hybrid DFT (HSE06) gives Sn on Hf's site next to Sn on Hf's site in monoclinic HfO2 in P21/c (charge +1, spin 1/2, about C1 symmetry, nucleus: Hf with 7 O at 2.04 to 2.24 Å, 2.24 Å from the atom with the most spin) (remark: the isotropic part lacks core polarization) an isotropic component of the ¹⁷⁷Hf hyperfine tensor of -14.5 MHz and an axial part (A∥ − A<sub>iso</sub>)/2 of the ¹⁷⁷Hf hyperfine tensor of -0.71 MHz.